First-principles data

Formula	Space group	Case	Method	Bulk modulus [GPa]
YNi$_{7}$Al$_{4}$	Pm, #6	-	MACE-MPA-0 (machine-learned potential)	119
Hf$_{4}$BO$_{3}$	Pm-3m, #221	with the lattice vectors of Hf$_{4}$BN$_{3}$	SevenNet-0 (machine-learned potential)	268